Computed values

formula; space group; functional; result
Rb2Al2V2O9; P-1, #2; r²SCAN; energy separation ΔE to the next valence band 0.01 eV
Nb2Ru2Zn; Cmcm, #63; r²SCAN; mean atomic volume 15.3 A^3/atom